DFT results

LDA on r2SCAN+rVV10 geometries run on freestanding (-111)-oriented monoclinic HfO2 (P21/c) thin film with a thickness of 6 cation layers, bare, doped with 1 La for Hf and 1 F for O per 44 Å² cell, dopants in the outermost cation layer (remark: not checked against measurements) finished: solution energy (taking up hexagonal La2O3 and HF and giving off monoclinic HfO2 and H2O) = -2.529 eV per La, vacuum-level step change ΔΔE_vac (doped minus undoped, dopant side minus opposite side) = -0.95 eV
PBEsol on r2SCAN+rVV10 geometries run on a free-standing (-111) film of 6 cation layers cut from monoclinic (P21/c) Hf0.5Zr0.5O2, Hf and Zr in alternate planes, bare, doped with 2 La for Hf and 1 O vacancy per 44 Å² cell, dopants in the middle layers (remark: not checked against measurements) finished: ΔE_sol(La) (hex. La2O3 in, monoclinic HfO2 out) = 0.893 eV per La, vacuum-level step change abs(ΔE_vac(doped) − ΔE_vac(undoped)) = 0.29 eV